crystal, space group, system, experiment, method, result
rhombohedral Ba1 Ga1 Pd1 Sr1, "R3m, #160", -, -, PBEsol, c13 10.10 GPa; c33 20.41 GPa; c44 3.72 GPa; direction-averaged Drude plasma frequency 3.344 eV; in-plane Drude plasma frequency 3.601 eV; (ρλ)_avg over directions 18.34 10⁻¹⁶ Ω m²
orthorhombic Ba2 Ge1 Zn1, "Amm2, #38", -, -, MACE-MPA-0 (machine-learned potential), cell volume per atom 34.7 Å³/atom
cubic Ag1 Lu1 Mg2, "F-43m, #216", -, -, HSE06, c44 41.50 GPa; Voigt-Reuss-Hill Poisson ratio ν_VRH 0.296; longitudinal wave velocity of the polycrystalline aggregate 3.687 km/s; v_t (polycrystal) 1.985 km/s; elastic Debye temperature θ_D 236.0 K
orthorhombic In3 N8 Sc5, "Immm, #71", -, -, PBEsol, hole effective mass (harmonic mean over directions) 0.959 m0; G_VRH 128.1 GPa; Hill-averaged Young's modulus 316.2 GPa; Voigt-Reuss-Hill Poisson ratio ν_VRH 0.234; longitudinal wave velocity of the polycrystalline aggregate 7.817 km/s
TiRhCu2, I4/mmm, -, -, MACE-MPA-0 (machine-learned potential), compression modulus 189 GPa
monoclinic Cd3 Ga1 In2 P3 Se3, "Cm, #8", -, -, PBEsol, compression modulus 61 GPa
β-WB, "Cmcm, #63", +2.4% axial strain along [010] at fixed cross-section, -, LDA, "near-Fermi-level density of states (DOS, window half-width ≈ 0.2 eV) 0.426 states/eV per atom; average Fermi velocity 6.415 10⁵ m/s"
tetragonal Al7 Ba2 Ga1, "P-4m2, #115", -, -, WC, calculated VBM–CBM gap 0.00 eV
monoclinic C1 N1 Nb3 Ta1, "Cm, #8", -, -, PBEsol, frequency of the lowest Γ-point optical mode (negative values denote imaginary frequencies) 136.7 cm⁻¹
TaTe4, P4/mcc, +1.6% uniaxial strain along [001], -, optB88-vdW, "total energy per atom referenced to zero strain 2.367 meV atom⁻¹; uniaxial stress (+ tensile, − compressive) 1.510 GPa"
hexagonal N1 V3, "P6_322, #182", -, "N1 V3 (phase not stated): band gap 0 eV (metallic, no gap)", HSEsol, calculated VBM–CBM gap 0.00 eV
Ba3STe2, I4/mmm, -, -, PBEsol, elastic Debye temperature θ_D 194.3 K